fluorinated bixbyite In2O3(111), with 10.1 F per nm², surface In atom (bonded to 3 F and 3 O; 1.8 Å below the surface's top heavy atom) by r²SCAN on r²SCAN+rVV10 geometries (remark: one of several forms of this termination) → ground-state q_Bader(In) 2.05 e, q_Bader(In) with the core hole (hole charge included) 2.53 e